compound  case  method  shortest N_ads–Pt_surf bond distance [Å]  largest Δd(N-N) on adsorption [Å]
N2 adsorbed on bare Pt(111)  coverage 0.94 per nm², intact  r2SCAN+rVV10  1.95  0.012